DFT-LDA gives Ti6Ga2O (P-3m1) a calculated band-gap energy of 0.00 eV.

r²SCAN predicts that Y₂In (P6₃/mmc, no. 194) (uniaxial strain ε = +2.4% along [1-100]) has a mean strain normal to the load axis of -0.877 %.

MS2 gives VTa₃ (P4/mmm, no. 123) an electronic DOS in a window of about ±0.2 eV centered on the Fermi energy of 1.544 states/eV per atom and a mean Fermi velocity ⟨v_F⟩ of 4.378 10⁵ m/s.

HSE06+D3(BJ) gives HfTaSe₂Te₂ (P2/m, no. 10) a lowest Γ-point phonon frequency excluding acoustic modes (imaginary reported as negative) of 85.88 cm⁻¹.

PET-MAD-S 1.6 (machine-learned potential) predicts that ordered Mg₀.₂Zn₀.₈Se₀.₆Te₀.₄ (R3m, no. 160) has a bulk modulus B of 50 GPa.

PBEsol+D3(BJ)-ATM+SOC gives ordered Al₀.₇₅Ga₀.₂₅P₀.₅As₀.₂₅Sb₀.₂₅ (Pmm2, no. 25) an average electron effective mass of 0.27 m0.

SG4 predicts that ordered Hf₀.₅Zr₀.₅Mo₂ (F-43m, no. 216) has an electronic DOS in a window of about ±0.4 eV centered on the Fermi energy of 0.591 states/eV per atom.

HSE predicts that La₃Zn₂Sn (P4/mmm, no. 123) (remark: doubtful: it includes the strain energy of another functional's geometry) has a heat of formation of -0.50 eV per atom.

r²SCAN gives TaNb₂HfN₄ (Pmm2, no. 25) (at the lattice parameters of TaNb₂VN₄) an electronic DOS in a window of about ±0.2 eV centered on the Fermi energy of 0.346 states/eV per atom.

TASK gives Ga2AlAsSb2 (Imm2) (on the lattice of Ga2AlPSb2) a calculated band-gap energy of 1.50 eV.

r²SCAN gives LiVCoAl (F-43m, no. 216) (+1.2% (001) biaxial strain) a strain energy per atom of 2.969 meV/atom and a half-trace of the in-plane stress tensor (compression negative) of 3.337 GPa.

GGA-PBEsol gives LiZn₂InO₄ (I-42m, no. 121) (remark: doubtful) a direction-averaged optical dielectric constant of 4.755 and a long-wavelength index of refraction (isotropic average) of 2.181.

TM predicts that La₄Cu₃Ge (Pmm2, no. 25) has an electronic DOS in a window of about ±0.4 eV centered on the Fermi energy of 1.043 states/eV per atom.

r²SCAN gives MgScPt (I4mm, no. 107) an electronic DOS in a window of about ±0.2 eV centered on the Fermi energy of 0.297 states/eV per atom, a mean Fermi velocity ⟨v_F⟩ of 5.746 10⁵ m/s, a Drude ħω_p (rms average over x, y and z) of 3.894 eV, a ħω_p,ab of 4.426 eV, a c-axis unscreened plasma energy of 2.514 eV and a directionally averaged resistivity–mean free path product of 20.34 10⁻¹⁶ Ω m².

HSE predicts that ZrPtNiZn (Imm2) has a mean atomic volume of 15.4 Å^3/atom.

PET-OMAD-S (machine-learned potential) gives Ti₄CN (I-4m2, no. 119) a mean atomic volume of 12.7 Å^3/atom.

HSE predicts that V₄NiGa (Cmmm, no. 65) (remark: without LO-TO splitting) has a top zone-centre optical mode of 303 cm⁻¹.

r²SCAN gives VWCN (P3m1, no. 156) (uniaxial strain ε = +0.8% along [11-20]) an electronic DOS in a window of about ±0.2 eV centered on the Fermi energy of 0.185 states/eV per atom, a mean Fermi velocity ⟨v_F⟩ of 2.801 10⁵ m/s, a strain energy per atom of 1.115 meV/atom and a stress along the uniaxial loading direction (positive for tension) of 4.666 GPa.

GGA-PBEsol gives lanthanum yttriate (LaYO₃) (P6₃/mmc, no. 194) a lowest Γ-point phonon frequency excluding acoustic modes (imaginary reported as negative) of 67.57 cm⁻¹.

PET-OMat-S (machine-learned potential) gives stannite copper zinc tin sulphide (+2.25% strain along [100], no Poisson relaxation) a lowest Γ-point phonon frequency excluding acoustic modes (imaginary reported as negative) of 72.26 cm⁻¹.

GGA-PBEsol gives NaScOsH₆ (F-43m, no. 216) a lowest Γ-point phonon frequency excluding acoustic modes (imaginary reported as negative) of 173.2 cm⁻¹, a direction-averaged optical dielectric constant of 6.445, a long-wavelength index of refraction (isotropic average) of 2.539 and a birefringence n_∥ − n_⊥ relative to the optic axis of 0.000.

HSE predicts that ScCo₂Pb (Fm-3m, no. 225) has a magnetization M of 0.79 μ_B/atom.

GGA-PBEsol gives YLuF2Cl4 (C2) a calculated band-gap energy of 4.73 eV.

MACE-MPA-0 (machine-learned potential) gives V₂CrFe (Fm-3m, no. 225) a mean atomic volume of 12.1 Å^3/atom.